First-principles data

DFT-LDA predicts that h-boron nitride (P63/mmc) (under uniaxial strain of -0.8% in the [11-20] direction) has an energy relative to the unstrained cell of 1.530 meV/atom and a uniaxial stress, positive in tension of -7.194 GPa. MACE-MPA-0 (machine-learned potential) gives NaLaMn2O6 (P4/mmm) (under uniaxial strain of +0.8% in the [110] direction) (remark: not the ground state) an energy relative to the unstrained cell of 0.496 meV/atom and a uniaxial stress, positive in tension of 1.735 GPa.